Calculated properties

According to r2SCAN, the Sc-Rh-Zn-Ga compound Sc$_4$Rh$_2$ZnGa (R$\bar{3}$m) has a mean atoms-in-molecules (AIM) charge on Sc of 1.53 e, a mean atoms-in-molecules (AIM) charge on Rh of -2.00 e, a mean atoms-in-molecules (AIM) charge on Zn of -0.95 e and a mean atoms-in-molecules (AIM) charge on Ga of -1.17 e.

At the r2SCAN level, SrHfIr2Al (I-4m2) shows an elastic constant C$_{11}$ of 163 GPa, an elastic constant C$_{12}$ of 96.5 GPa, an elastic constant C$_{13}$ of 102 GPa, an elastic constant C$_{33}$ of 188 GPa, an elastic constant C$_{44}$ of 36.7 GPa and an elastic constant C$_{66}$ of 64.5 GPa.

According to r²SCAN+rVV10, Ba$_2$GeAsN (P2$_1$/m) has a bulk elastic modulus of 46 GPa.

According to r2SCAN, Sm$_2$O$_2$S (samarium oxysulfide) (P$\bar{3}$m1) has an oxygen electric field gradient (V$_{zz}$) of -1.41 ×10²¹ V/m², a η$_Q$(O) of 0.00, an O quadrupolar coupling magnitude of 0.871 MHz, a highest NQR transition frequency for O of 0.261 MHz, a sulfur electric field gradient (V$_{zz}$) of 1.28 ×10²¹ V/m² and a η$_Q$(S) of 0.00.

According to r2SCAN, IrPd$_3$B$_2$ (iridium palladium boride) (Pm) has a N(E$_F$) including spin-orbit coupling of 0.25 per eV per atom.

According to r2SCAN, Ca2Au4ZnGe3 (P-4m2) has a cell volume per atom of 20.2 A^3/atom.

At the r2SCAN level, LaAl$_2$CmO$_6$ (Imm2) shows a net magnetic moment of 7 μB per formula unit and a μ$_{0M}$ of 0.76 T.

At the r2SCAN level, AgCu2TeS (P21/m) shows a N(E$_F$) including spin-orbit coupling of 0.48 per eV per atom.

According to r2SCAN, Pb$_2$ScInBr$_8$ (lead scandium indium bromide) (P2/m) has a r2SCAN E$_g$ w/o SOC of 1.60 eV.

According to r2SCAN, TlCu$_2$O$_2$ (thallium copper oxide) (Imma) has an electron effective mass m* of 2.00 m0.

At the r2SCAN level, Ti$_3$GaC (titanium gallium carbide) (C2/m) shows an unscreened Drude ħω_p of 3.19 eV, a lowest bare plasma energy over all polarisations of 1.80 eV, a lowest plasmon frequency of 16.93 eV, a solar-weighted absorptance of an optically thick sample of 49 %, a daylight transmission at 10 nm thickness of 27 % and a hyperbolic spectral bandwidth Δ(ħω) of 0.00 eV.

According to r2SCAN, the Hf-Ta-Ga compound HfTa$_3$Ga$_2$ (Fmm2) has a mean atoms-in-molecules (AIM) charge on Hf of 1.26 e, a mean atoms-in-molecules (AIM) charge on Ta of 0.41 e and a mean atoms-in-molecules (AIM) charge on Ga of -1.25 e.

According to r²SCAN + SOC, SrCe(AsO$_4$)$_2$ (I$\bar{4}$) has a spin-orbit-induced spin splitting in the valence band of 0.00 meV and a conduction-band spin splitting of 49 meV.

According to r²SCAN shifted to the HSE06 gap, CdInIO6 (P-31c) has a n$_o$(589 nm) of 1.99 and an index of refraction along c at a wavelength of 589 nm of 1.95.

At the r²SCAN+rVV10 level, C$_{13}$H$_{16}$Cl$_2$N$_4$O$_4$S (P$\bar{1}$) shows a nearest-neighbour H–N distance of 1.02 Å, a nearest-neighbour C–H distance of 1.08 Å, a nearest-neighbour C–O distance of 1.21 Å, a nearest-neighbour C–N distance of 1.33 Å, a shortest C–C bond length of 1.39 Å and a nearest-neighbour O–S distance of 1.44 Å.

At the r²SCAN+U level, Mg$_2$MnTaO$_6$ (magnesium manganese tantalum oxide) (P2$_1$/m) shows an electron mass parallel to the b-axis of 0.88 m0, an electron effective mass m* along a direction tilted 19° from the reciprocal axis a* of 3.3 m0 and a m$_e$* (19° from [001]) of 12 m0.